Simulation summary

MgGa in C2/m | vdW-DF-cx | N(E) within ~0.2 eV of E_F 0.374 states/eV per atom | mean Fermi speed 10.68 10⁵ m/s
FeCo8 in I4/mmm, -2% [110] uniaxial strain | DFT (PBEsol) | N(E) within ~0.2 eV of E_F 1.050 states/eV per atom | spin polarization P close to the Fermi level -68.31 % | maximum site-projected spin moment 2.566 Bohr magnetons | E_strain 2.356 meV per atom | uniaxial tensile stress (negative in compression) -3.489 GPa
Nb2VNi in Ama2 | DFT (PBEsol) | N(E) within ~0.2 eV of E_F 1.345 states/eV per atom
Nb5Cu3 in P4/mmm, at the lattice parameters of Zr5Cu3 | DFT (r2SCAN) | N(E) within ~0.2 eV of E_F 1.240 states/eV per atom
Ni5TlP in P4/mmm | DFT (LDA) | N(E) within ~0.2 eV of E_F 0.244 states/eV per atom
Ti6O in P-31m, +1% [0001] uniaxial strain | r2SCAN+rVV10 | N(E) within ~0.2 eV of E_F 0.703 states/eV per atom
TaCu2 in Fd-3m, +1.6% biaxial strain in the (110) plane | MS2 | N(E) within ~0.2 eV of E_F 1.763 states/eV per atom
Ta2FeCu in P4/mmm, on the lattice of Hf2FeCu | r2SCAN-L | N(E) within ~0.2 eV of E_F 0.840 states/eV per atom | spin polarization P close to the Fermi level 38.36 % | maximum site-projected spin moment 1.563 Bohr magnetons
AuCu2GeTe4 in I-42m, +1% equibiaxial strain in (001) | DFT (r2SCAN) | N(E) within ~0.2 eV of E_F 0.471 states/eV per atom | E_strain 0.934 meV per atom | average in-plane stress (tensile positive) 0.523 GPa
CuFeBi in P4/nmm, +1.6% [001] uniaxial strain | PBEsol+SOC | N(E) within ~0.2 eV of E_F 0.449 states/eV per atom | maximum site-projected spin moment 2.498 Bohr magnetons | maximum magnitude of the site-projected orbital moment 0.116 Bohr magnetons
Mn4Pd5 in I4/mmm | DFT (PBEsol) (remark: not the ground state) | N(E) within ~0.2 eV of E_F 0.510 states/eV per atom | spin polarization P close to the Fermi level -35.69 % | maximum site-projected spin moment 3.876 Bohr magnetons
Co4PdCu in P-6, +1.6% uniaxial strain along [11-20] | hybrid DFT (HSE06) (remark: doubtful: the cells may be in different spin or electronic states, so their differences needn't come from the stated change) | N(E) within ~0.2 eV of E_F 0.389 states/eV per atom | spin polarization P close to the Fermi level -31.64 % | maximum site-projected spin moment 2.207 Bohr magnetons